Compound, Case, Functional, Remark, Result
clean AlN(10-10), "Si atom (bonded to 2 H and 2 I, and to N of the surface) of intact adsorbed SiH2I2, adsorption density 1.08 nm⁻²", r2SCAN ΔSCF on r2SCAN+rVV10 geometries, "not checked against measurements; at best metastable, as a reacted form is lower", "Si 2p3/2 core-level shift (CLS) referenced to Si with 2 H and 2 I neighbors in the free SiH2I2 molecule -1.19 eV; ΔEB(Si 2p3/2), initial-state part (vs. Si bound to 2 H and 2 I in gas-phase SiH2I2) 0.16 eV; final-state term of ΔEB(Si 2p3/2) relative to Si coordinated to 2 H and 2 I in gaseous SiH2I2 -1.35 eV"
"HfO2(001) (monoclinic, fluorinated, bridging F: 7.6 nm⁻²)", "Si atom (bonded to 4 H) of intact adsorbed SiH4, adsorption density 0.95 nm⁻²", PBEsol ΔSCF on r2SCAN+rVV10 geometries, "not checked against measurements; one of several forms of this termination; the surface is metastable, as it has a lower form", Si 2p3/2 binding energy shift relative to Si bonded to 4 H in gas-phase SiH4 -0.37 eV